| Formula | Space group | System | Theory | a [Å] | Lattice constant b [Å] | Unit cell dimension c [Å] | Closest separation of the O atom pair [Å] |
|---|---|---|---|---|---|---|---|
| Mg2Ag4Ga2OF13 | Pm | middle pair | DFT (r2SCAN) | 7.566 | 7.232 | 10.13 | 2.878 |